Within DD-PBE0 on HSE06 geometries, a nearest-neighbor Li_i–La_Hf pair in baddeleyite-type hafnium oxide (charge +2, spin 1, about C1 symmetry, nucleus: O with 1 O at 2.10 Å and 4 Hf at 2.17 to 2.49 Å, 4.81 Å from the atom with the most spin) is found to have an isotropic ¹⁷O hyperfine constant A_iso of -34.1 MHz, an A_dip(¹⁷O) (A∥ = A_iso + 2A_dip) of -37.8 MHz, a ¹⁷O CQ of -7.13 MHz and an integrated spin magnetization in the atom's Voronoi volume of 0.459 electrons. Mo on Ti's site in tetragonal SrTiO3 (I4/mcm) (charge 0, spin 1, about C4h symmetry, nucleus: O with 1 Mo at 1.96 Å, 1 Ti at 1.97 Å and 2 Sr at 2.70 to 2.71 Å, 1.96 Å from the atom with the most spin, mean of 4 alike) was studied in PBEsol on HSE06 geometries (remark: some of the distortion may be the host's own), where its isotropic ¹⁷O hyperfine constant A_iso equals 1.57 MHz, its A_dip(¹⁷O) (A∥ = A_iso + 2A_dip) equals -2.41 MHz, its ¹⁷O CQ equals -0.76 MHz and its integrated spin magnetization in the atom's Voronoi volume equals 0.037 electrons.